{"compound": "(001)-oriented InScMgS4 surface", "space_group": "#74", "method": "r2SCAN+rVV10", "surface energy γ [J/m²]": 0.68}
{"compound": "LaBiSe4", "space_group": "P4/nmm", "system": "(103) surface", "method": "r2SCAN+D4", "remark": "perhaps lowered by a distortion", "surface energy γ [J/m²]": 0.42}
{"compound": "(13-40)-oriented MoTe surface", "space_group": "#176", "method": "r2SCAN", "surface energy γ [J/m²]": 0.05}
{"compound": "(101)-oriented Ga2Zn4Ir5Nb5Mg2Li2 surface", "space_group": "#44", "method": "r2SCAN", "remark": "may be polar", "surface energy γ [J/m²]": 1.98}
{"compound": "La3NTe3", "space_group": "Cmce", "system": "(001) surface", "method": "r2SCAN+rVV10", "surface energy γ [J/m²]": 0.48}
{"compound": "(101)-oriented SrBi6O20P4 surface", "space_group": "#2", "method": "r2SCAN", "surface energy γ [J/m²]": 0.67}
{"compound": "(100)-oriented PbOs4Sb12 surface", "space_group": "#204", "method": "r2SCAN", "surface energy γ [J/m²]": 0.76}
{"compound": "Ti2BeN", "space_group": "Cmcm", "system": "(021) surface", "method": "PBEsol", "surface energy γ [J/m²]": 2.56}
{"compound": "(101)-oriented PtSbAs surface", "space_group": "#62", "method": "LDA", "surface energy γ [J/m²]": 0.90}
{"compound": "(110)-oriented Ni2ErB2 surface", "space_group": "#15", "system": "no spin", "method": "r2SCAN", "surface energy γ [J/m²]": 2.09}
{"compound": "(110)-oriented SnCs2O3 surface", "space_group": "#63", "method": "r2SCAN", "surface energy γ [J/m²]": 0.33}
{"compound": "(201)-oriented Mg2Dy15I16Cl31 surface", "space_group": "#1", "method": "r2SCAN+rVV10", "surface energy γ [J/m²]": 0.09}
{"compound": "Y2MgHfS6", "space_group": "P21/c", "system": "(010) surface", "method": "r2SCAN", "surface energy γ [J/m²]": 0.79}
{"compound": "PtSnI6", "space_group": "R-3", "system": "(2-1-16) surface", "method": "r2SCAN+rVV10", "surface energy γ [J/m²]": 0.27}
{"compound": "(001)-oriented WV2 surface", "space_group": "#67", "method": "r2SCAN", "surface energy γ [J/m²]": 2.69}
{"compound": "RhCuAl2", "space_group": "Cmme", "system": "(110) surface", "method": "r2SCAN", "surface energy γ [J/m²]": 1.69}
{"compound": "V3O5", "space_group": "Cmcm", "system": "(110) surface", "method": "r2SCAN+rVV10", "surface energy γ [J/m²]": 1.09}
{"compound": "(001)-oriented Ga13Co3Cs2 surface", "space_group": "#51", "system": "no spin", "method": "r2SCAN+rVV10", "surface energy γ [J/m²]": 0.38}
{"compound": "(10-11)-oriented TaCuO3 surface", "space_group": "#167", "method": "PBEsol", "surface energy γ [J/m²]": 0.81}
{"compound": "YVRu2", "space_group": "P4/mmm", "system": "(001) surface", "method": "r2SCAN", "surface energy γ [J/m²]": 1.44}
{"compound": "(011)-oriented Ta4AgLa11O28 surface", "space_group": "#10", "method": "r2SCAN", "remark": "may be polar", "surface energy γ [J/m²]": 0.94}
{"compound": "(01-1)-oriented PdS2 surface", "space_group": "#2", "method": "r2SCAN+rVV10", "surface energy γ [J/m²]": 0.83}
{"compound": "(010)-oriented AlZn2PN4 surface", "space_group": "#7", "method": "r2SCAN", "surface energy γ [J/m²]": 1.82}
{"compound": "(211)-oriented Ga2ZnGeP4 surface", "space_group": "#121", "method": "r2SCAN", "surface energy γ [J/m²]": 0.98}
{"compound": "(2-1-12)-oriented BiSbSiO6 surface", "space_group": "#149", "method": "r2SCAN", "surface energy γ [J/m²]": 1.01}
{"compound": "(102)-oriented ZrTmGe4 surface", "space_group": "#38", "method": "r2SCAN", "surface energy γ [J/m²]": 1.14}
{"compound": "(10-10)-oriented Ga38As33 surface", "space_group": "#157", "method": "r2SCAN+rVV10", "surface energy γ [J/m²]": 0.79}
{"compound": "(112)-oriented AlRu2FeSc2 surface", "space_group": "#63", "method": "r2SCAN", "surface energy γ [J/m²]": 1.99}
{"compound": "(10-12)-oriented Zr5CN4 surface", "space_group": "#194", "method": "r2SCAN", "surface energy γ [J/m²]": 2.17}
{"compound": "(010)-oriented alpha-PbO2-type SnO2 surface", "method": "r2SCAN+rVV10", "surface energy γ [J/m²]": 1.85}
{"compound": "(01-13)-oriented SnCa2Te3 surface", "space_group": "#164", "method": "r2SCAN+rVV10", "surface energy γ [J/m²]": 0.45}
{"compound": "(20-1)-oriented NiZr3Si3 surface", "space_group": "#12", "system": "no spin", "method": "r2SCAN", "surface energy γ [J/m²]": 1.97}